With PBEsol on HSE06 geometries, we obtain for the P<sub>Si</sub>–F<sub>i</sub> center in α-quartz silicon(IV) oxide (P3<sub>2</sub>21) (charge +1, spin 1/2, about C1 symmetry, nucleus: Si with 4 O at 1.59 to 1.68 Å, 1.68 Å from the atom with the most spin) (remark: HSE06, which gave the structure, may spread the hole too far; the isotropic part lacks core polarization) an isotropic ²⁹Si hyperfine coupling a of 19.9 MHz and an axial ²⁹Si hyperfine coupling b (A∥ = a + 2b) of -0.79 MHz.